First-principles data

When Rh(CH2CHCH2)2(CH2CHCH) adsorbed on Si-terminated MnP-type RhSi(011) (axes b < a < c) is calculated with rev-vdW-DF2, the shortest Rh-Si distance (adsorbate Rh, surface Si) is 2.56 Å, the shortest bond from adsorbate Rh to surface Rh is 2.74 Å, the shortest C-Si distance (adsorbate C, surface Si) is 1.91 Å, the shortest C-Rh distance (adsorbate C, surface Rh) is 2.08 Å, the d_max(Rh-C) within the adsorbate is 2.42 Å and the max. C-C bond length (adsorbate) is 1.53 Å.